First-principles data

r2SCAN+rVV10 gives one CO2 molecule on free-standing monolayer h-BN with a triangular nine-atom hole (six B and three N) whose 9 rim atoms each carry one H (at the transition state for passing through) a centre-of-mass distance to the sheet's mid-plane of 0.00 Å, an in-plane c.m. offset from the middle of the defect of 0.60 Å, an acute angle between the molecule's axis and the sheet's normal of 17 degrees, a net molecular charge (Bader) of -0.02 e, a minimum distance between O of the molecule and H of the sheet of 2.32 Å and a minimum distance between C of the molecule and H of the sheet of 2.51 Å.

r2SCAN+rVV10 predicts that one CH4 molecule on free-standing graphene with a ten-atom hole (two fused rings) whose 8 rim atoms each carry one H (in its physisorption well) has a centre-of-mass distance to the sheet's mid-plane of 2.08 Å, an in-plane c.m. offset from the middle of the defect of 0.30 Å, a net molecular charge (Bader) of 0.00 e, a shortest distance from the molecule's H to the sheet's H of 2.38 Å, a minimum distance between C of the molecule and H of the sheet of 2.94 Å and a longest C-H bond length in the molecule of 1.092 Å.